Simulation summary

amorphous SiO2 with 4.1 OH per nm², reaction Ru(tmm)(CO)3 → Ru(tmm)(CO)2* + CO (Ru(tmm)(CO)3 = tricarbonyl(trimethylenemethane)ruthenium) at a full inhibitor layer of butylphosphonic acid (bound by BuPO3H2 + OH* → PC4H10O3* + H2O; 3.4 per nm²), 1.45 nm² cell; ωB97M-V//r2SCAN+rVV10 (remark: not checked against measurements; from a constrained structure, not a true saddle; one patch of a glass that a learned potential made; the slab has a lower form); E<sub>TS</sub> relative to the separated reactants: 2.62 eV; E<sub>TS</sub> − E<sub>IS</sub>, with the adsorbed state as initial state (IS): 3.45 eV; ΔE‡ shift of the TS level by the inhibitor (inhibited − uninhibited, best site on each): 1.78 eV
bare Mo(110) surface, reaction [CH3S]* + Mo(CO)6 → [CH3S]Mo(CO)5* + CO at a full inhibitor layer of methanethiol (bound by MeSH → CH3S* + ½ H2; 7.8 per nm²), less one molecule per cell,, A = 1.54 nm² per cell; r2SCAN+rVV10 (remark: not checked against measurements; the top may be a constrained point on the way into the layer); E<sub>TS</sub> relative to the separated reactants: 0.59 eV
amorphous CaMgSi2O6, reaction Ca-O + H2O → Ca-OH + H-O of one molecule with one Ca-O bond, at one 2.45 Å bond picked for a low transition state and for a low product, with the attacked Ca bonded to 5 O, and the leaving O to 1 Si, 1 Mg and 1 Ca at angles of 98° and 137° to the bond; r2SCAN on r2SCAN+rVV10 geometries (remark: barely checked against measurements; a learned potential made the glass; other bonds change too; probably about 0.2 eV too low, to judge by coupled cluster on molecules; the search is unsure in glasses with a metal); ΔE‡ (relative to the separated gas molecule and glass): -0.33 eV; barrier height from the molecule's lowest-energy configuration adjacent to the bond: 0.27 eV
bare W(110) surface, reaction Hf(NMe2)4 → Hf(NMe2)3* + NMe2* (Hf(NMe2)4 = tetrakis(dimethylamido)hafnium) at a full inhibitor layer of thiophene (bound by thiophene → C4H4S*; 2.7 per nm²), A = 1.48 nm² per cell; r2SCAN+rVV10 (remark: not checked against measurements); E<sub>TS</sub> relative to the separated reactants: 0.61 eV; E<sub>TS</sub> − E<sub>IS</sub>, with the adsorbed state as initial state (IS): 1.60 eV; ΔE‡ shift of the TS level by the inhibitor (inhibited − uninhibited, best site on each): 4.20 eV
glassy Al<sub>2</sub>O<sub>3</sub>, reaction Al-O + H2O → Al-OH + H-O of one molecule with one Al-O bond, for one representative 1.78 Å Al–O bond, attacked Al coordinated by 5 O, leaving O by 3 Al, at 129° and 136° to the breaking bond; r2SCAN on r2SCAN+rVV10 geometries (remark: barely checked against measurements; a learned potential made the glass; other bonds change too; probably about 0.2 eV too low, to judge by coupled cluster on molecules; the search is unsure in glasses with a metal; the attacked bond doesn't fully break; a higher saddle may lie on the way); ΔE‡ (relative to the separated gas molecule and glass): 1.82 eV
amorphous Si<sub>3</sub>N<sub>4</sub>, surface groups: 4.3 NH<sub>2</sub>/nm² + 4.3 NH/nm², reaction RuO4 → RuO4* (in which the surface's Si-N bond parts) at a full inhibitor layer of butanoic acid (bound by nPrCOOH + NH2* → C4H7O2* + NH3; 4.3 per nm²), less one molecule per cell,, A = 1.16 nm² per cell; rev-vdW-DF2//r2SCAN+rVV10 (remark: not checked against measurements; from a constrained structure, not a true saddle; its edge-sharing tetrahedra may be unusually reactive; one patch of a glass that a learned potential made; other bonds change too; the slab has a lower form); E<sub>TS</sub> relative to the separated reactants: 4.18 eV; E<sub>TS</sub> − E<sub>IS</sub>, with the adsorbed state as initial state (IS): 4.57 eV; ΔE‡ shift of the TS level by the inhibitor (inhibited − uninhibited, best site on each): 3.85 eV
a-HfO<sub>2</sub> slab with 6.7 surface OH per nm², reaction MoCl5 → MoCl4* + Cl* at a full inhibitor layer of aniline (bound by aniline + OH* → C6H6N* + H2O; 4.2 per nm²), A = 1.19 nm² per cell; rev-vdW-DF2//r2SCAN+rVV10 (remark: not checked against measurements; an unconfirmed saddle; one patch of a glass that a learned potential made); E<sub>TS</sub> relative to the separated reactants: 1.33 eV; ΔE‡ shift of the TS level by the inhibitor (inhibited − uninhibited, best site on each): 3.49 eV
bare TiN(100) slab, reaction Ru(EtCp)2 → C14H17Ru* + H* (by C-H scission, on the surface's metal atoms; Ru(EtCp)2 = bis(ethylcyclopentadienyl)ruthenium) at a full inhibitor layer of butylphosphonic acid (bound by BuPO3H2 → PC4H10O3* + ½ H2; 5.6 per nm²), A = 1.78 nm² per cell; rev-vdW-DF2//r2SCAN+rVV10 (remark: not checked against measurements; a surface atom is drawn up, over an unknown barrier; from a constrained structure, not a true saddle; its electronic state is in doubt); E<sub>TS</sub> relative to the separated reactants: 9.75 eV; E<sub>TS</sub> − E<sub>IS</sub>, with the adsorbed state as initial state (IS): 10.15 eV; ΔE‡ shift of the TS level by the inhibitor (inhibited − uninhibited, best site on each): 9.27 eV
glassy Hf<sub>2</sub>Si<sub>2</sub>O<sub>5</sub>N<sub>2</sub>, reaction Hf-O + H2O → Hf-OH + H-O of one molecule with one Hf-O bond, attack at Hf bearing 6 O and 1 N, one 2.36 Å bond chosen as representative, leaving O attached to 3 Hf with its other bonds 91° and 124° from it; rev-vdW-DF2 on r2SCAN+rVV10 geometries (remark: barely checked against measurements; a learned potential made the glass; other bonds change too; probably about 0.2 eV too low, to judge by coupled cluster on molecules; the search is unsure in glasses with a metal); ΔE‡ (relative to the separated gas molecule and glass): 1.09 eV; barrier height from the molecule's lowest-energy configuration adjacent to the bond: 1.24 eV
bare Ru(0001), reaction HfCp(NMe2)3 → Hf(C5H5)(NMe2)2* + NMe2* (HfCp(NMe2)3 = (cyclopentadienyl)tris(dimethylamido)hafnium) at a full inhibitor layer of 1-hexyne (bound by BuCCH → C6H9* + ½ H2; 6.3 per nm²), less one molecule per cell,, 1.57 nm² cell; optB88-vdW//r2SCAN+rVV10 (remark: not checked against measurements; a structure isn't fully relaxed; a surface atom is drawn up, over an unknown barrier; from a constrained structure, not a true saddle); E<sub>TS</sub> relative to the separated reactants: 6.06 eV; E<sub>TS</sub> − E<sub>IS</sub>, with the adsorbed state as initial state (IS): 6.84 eV; ΔE‡ shift of the TS level by the inhibitor (inhibited − uninhibited, best site on each): 7.77 eV
amorphous TiO2 with 4.1 OH per nm², reaction TiCl4 → TiCl3* + Cl*, 1.46 nm² cell; HSE06-D3(BJ)//r2SCAN+rVV10 (remark: r2SCAN+rVV10 missed its lab check on barriers; one patch of a glass that a learned potential made); E<sub>TS</sub> relative to the separated reactants: -1.10 eV
clean (001) surface of C54-type TiSi<sub>2</sub>, reaction [C6H6N]* + MoO2Cl2 → Cl* + [C6H6N]MoO2Cl* at a full inhibitor layer of aniline (bound by aniline → C6H6N* + H*; 4.5 per nm²), A = 1.57 nm² per cell; r2SCAN+rVV10 (remark: not checked against measurements; from a constrained structure, not a true saddle; the slab has a lower form; the top may be a constrained point on the way into the layer); E<sub>TS</sub> relative to the separated reactants: 0.67 eV
amorphous SiOCN with 11 at.% H (Si<sub>40</sub>O<sub>40</sub>N<sub>18</sub>C<sub>10</sub>H<sub>14</sub> model), reaction Si-O + H2O → Si-OH + H-O of one molecule with one Si-O bond, single typical site: bond length 1.62 Å, Si under attack with 3 O and 1 N neighbors, departing O with 2 Si neighbors and a bond angle of 120°; r2SCAN+rVV10 (remark: barely checked against measurements; the glass is a bond-switching model; probably about 0.2 eV too low, to judge by coupled cluster on molecules; the attacked bond doesn't fully break); ΔE‡ (relative to the separated gas molecule and glass): 1.61 eV; barrier height from the molecule's lowest-energy configuration adjacent to the bond: 2.26 eV
bare Cu(111), reaction AlMe2(OiPr) → AlMe(OiPr)* + Me* (AlMe2(OiPr) = isopropoxodimethylaluminium) at a full inhibitor layer of acetic acid (bound by AcOH → C2H3O2* + ½ H2; 6.7 per nm²), 1.48 nm² cell; optB88-vdW//r2SCAN+rVV10 (remark: not checked against measurements; a higher saddle may lie on the way; an unconfirmed saddle; the inhibitors move aside, over an unknown barrier); E<sub>TS</sub> relative to the separated reactants: 0.51 eV; E<sub>TS</sub> − E<sub>IS</sub>, with the adsorbed state as initial state (IS): 1.17 eV; ΔE‡ shift of the TS level by the inhibitor (inhibited − uninhibited, best site on each): 1.30 eV
2×1 reconstruction of Si(100) with one OH and one H coadsorbed on each dimer and OH at the same end of every dimer in a row, reaction O-[C3H9Si]* + Ru(EtCp)2 → O-Ru(EtCp)* + [C3H9Si]EtCp (Ru(EtCp)2 = bis(ethylcyclopentadienyl)ruthenium) at a full inhibitor layer of (dimethylamino)trimethylsilane (bound by SiMe3(NMe2) + H* → SiC3H9* + C2H7N; 3.4 per nm²), A = 1.18 nm² per cell; r2SCAN+rVV10 (remark: not checked against measurements; from a constrained structure, not a true saddle); E<sub>TS</sub> relative to the separated reactants: 6.12 eV